Calculated properties

- monoclinic ZrO2 in P21/c, P on O's site, on the 4e site with 3 Zr + 1 O neighbours at a mean 2.21 Å: r2SCAN with HSE06 band edges (remark: such peaks were too low in GaN; this method missed its lab check on levels) emission peak energy for radiative hole capture in charge state -1 2.26 eV
- Al₇BN₈ in #8, substitutional carbon impurity at the aluminum site, chemically ordered alloy, 4b site, 4 N neighbors, mean bond length 1.90 Å: r2SCAN with HSE06 band edges (remark: such peaks were too low in GaN; this method missed its lab check on levels) emission peak energy for radiative hole capture in charge state -1 1.42 eV
- cristobalite-like GeSe2 in I-42d, La on Ge's site: r2SCAN+rVV10 with HSE06 band edges + a polaron self-interaction correction (remark: a charge may not be stable; such peaks were too low in GaN; this method missed its lab check on levels) PL peak position for radiative electron capture by the 0 charge state 0.87 eV
- CuAu-I GaAlAs₂, phosphorus at an interstitial site, alloy with an ordered atomic arrangement: r2SCAN with HSE06 band edges (remark: a lower state may be missing; a charge may not be stable; such peaks were too low in GaN) PL peak position for radiative electron capture by the 0 charge state 0.82 eV